First-principles data

alpha-quartz SiO2 (P3221), F on O's site next to Hf on Si's site, net spin 1 μB at charge 0 and 0 μB at charge -1, in a metastable form at charge 0
functional: DD-r2SCAN
remark: one charge is never the lowest (negative U); it has rearranged away from the named sites; such values missed their lab check
reorganisation energy λ for q = 0, starting at the q = -1 equilibrium geometry: 2.09 eV
reorganisation energy λ for q = -1, starting at the q = 0 equilibrium geometry: 3.47 eV

ferroelectric orthorhombic hafnium oxide, In dopant on a Hf site, net spin 1 μB at charge -2 and 0 μB at charge -3
functional: DFT-r2SCAN
remark: one charge is never the lowest (negative U); the same atoms are lower as another defect; from an extrapolated curve; such values missed their lab check
reorganisation energy λ for q = -3, starting at the q = -2 equilibrium geometry: 1.33 eV

4H-SiC (P63mc), As on Si's site next to P on C's site, on the hexagonal site of C and the quasi-cubic site of Si, net spin 1 μB at charge +1 and 0 μB at charge 0
functional: DD-r2SCAN
remark: one charge is never the lowest (negative U); the same atoms are lower as another defect; such values missed their lab check
reorganisation energy λ for q = +1, starting at the q = 0 equilibrium geometry: 0.72 eV
Huang–Rhys factor in charge state +1, starting from the geometry of charge state 0: 20
effective phonon energy ħΩ in charge state +1, along the +1/0 configuration coordinate: 33 meV
reorganisation energy λ for q = 0, starting at the q = +1 equilibrium geometry: 0.60 eV
Huang–Rhys factor in charge state 0, starting from the geometry of charge state +1: 16
effective phonon energy ħΩ in charge state 0, along the +1/0 configuration coordinate: 34 meV

α-alumina (R-3c, no. 167), Pt dopant on an Al site, net spin 1 μB at charge +2 and 0 μB at charge +1
functional: DFT-r2SCAN
remark: one charge would lose its carrier to a band; from an extrapolated curve; such values missed their lab check
reorganisation energy λ for q = +2, starting at the q = +1 equilibrium geometry: 0.66 eV
Huang–Rhys factor in charge state +2, starting from the geometry of charge state +1: 8.2

alpha-gallium nitride, complex formed by a Zn dopant on a Ga site and a Fe dopant on a Ga site, net spin 4 μB at charge 0 and 5 μB at charge -1, in a metastable form at charge 0
functional: HISS
remark: such values missed their lab check
reorganisation energy λ for q = 0, starting at the q = -1 equilibrium geometry: 0.49 eV
Huang–Rhys factor in charge state 0, starting from the geometry of charge state -1: 14
effective phonon energy ħΩ in charge state 0, along the 0/-1 configuration coordinate: 27 meV
reorganisation energy λ for q = -1, starting at the q = 0 equilibrium geometry: 0.70 eV
Huang–Rhys factor in charge state -1, starting from the geometry of charge state 0: 16
effective phonon energy ħΩ in charge state -1, along the 0/-1 configuration coordinate: 38 meV

wurtzite AlN (P63mc), Zn on Al's site next to interstitial H, net spin 0 μB at charge 0 and 1 μB at charge -1, in a metastable form at charge 0
functional: HISS
remark: one charge is never the lowest (negative U); such values missed their lab check
reorganisation energy λ for q = 0, starting at the q = -1 equilibrium geometry: 4.73 eV

anatase (titanium dioxide), Fe dopant on a Ti site, net spin 4 μB at charge 0 and 5 μB at charge -1
functional: DD-r2SCAN
remark: such values missed their lab check
reorganisation energy λ for q = 0, starting at the q = -1 equilibrium geometry: 1.05 eV
Huang–Rhys factor in charge state 0, starting from the geometry of charge state -1: 20
effective phonon energy ħΩ in charge state 0, along the 0/-1 configuration coordinate: 45 meV
reorganisation energy λ for q = -1, starting at the q = 0 equilibrium geometry: 1.19 eV
Huang–Rhys factor in charge state -1, starting from the geometry of charge state 0: 26
effective phonon energy ħΩ in charge state -1, along the 0/-1 configuration coordinate: 40 meV

HfZrO4 (Pc), Rh on Hf's site, net spin 1 μB at charge -4 and 0 μB at charge -5, in a metastable form at charge -5
functional: HISS
remark: it has rearranged away from the named sites; one charge is never the lowest (negative U); such values missed their lab check
reorganisation energy λ for q = -4, starting at the q = -5 equilibrium geometry: 1.20 eV
Huang–Rhys factor in charge state -4, starting from the geometry of charge state -5: 41
effective phonon energy ħΩ in charge state -4, along the -4/-5 configuration coordinate: 24 meV
reorganisation energy λ for q = -5, starting at the q = -4 equilibrium geometry: 1.19 eV
Huang–Rhys factor in charge state -5, starting from the geometry of charge state -4: 39
effective phonon energy ħΩ in charge state -5, along the -4/-5 configuration coordinate: 26 meV

c-silicon, complex formed by substitutional Bi and substitutional Au, net spin 3 μB at charge +1 and 2 μB at charge 0, in a metastable form at charge 0
functional: HISS
remark: the spin is unsure; such values missed their lab check
reorganisation energy λ for q = +1, starting at the q = 0 equilibrium geometry: 0.10 eV
Huang–Rhys factor in charge state +1, starting from the geometry of charge state 0: 4.4
effective phonon energy ħΩ in charge state +1, along the +1/0 configuration coordinate: 23 meV
reorganisation energy λ for q = 0, starting at the q = +1 equilibrium geometry: 0.10 eV
Huang–Rhys factor in charge state 0, starting from the geometry of charge state +1: 4.4
effective phonon energy ħΩ in charge state 0, along the +1/0 configuration coordinate: 23 meV

beta-Si3N4 (P63/m), interstitial H next to interstitial H, net spin 1 μB at charge -1 and 0 μB at charge -2, in a metastable form at charge -1
functional: HISS
remark: one charge is never the lowest (negative U); the pair isn't bound at some charges; such values missed their lab check
reorganisation energy λ for q = -1, starting at the q = -2 equilibrium geometry: 1.18 eV
Huang–Rhys factor in charge state -1, starting from the geometry of charge state -2: 16
effective phonon energy ħΩ in charge state -1, along the -1/-2 configuration coordinate: 69 meV
reorganisation energy λ for q = -2, starting at the q = -1 equilibrium geometry: 1.91 eV
Huang–Rhys factor in charge state -2, starting from the geometry of charge state -1: 22
effective phonon energy ħΩ in charge state -2, along the -1/-2 configuration coordinate: 84 meV

beta-gallium oxide, complex formed by a vacant Ga site and a S dopant on an O site, on the Ga site with 4 O neighbours at a mean 1.84 Å and the O site with 3 Ga neighbours at a mean 1.87 Å, net spin 0 μB at charge +3 and 1 μB at charge +2
functional: HISS
remark: it has rearranged away from the named sites; the same atoms are lower as another defect; one charge is never the lowest (negative U); from an extrapolated curve; such values missed their lab check
reorganisation energy λ for q = +2, starting at the q = +3 equilibrium geometry: 1.86 eV
Huang–Rhys factor in charge state +2, starting from the geometry of charge state +3: 72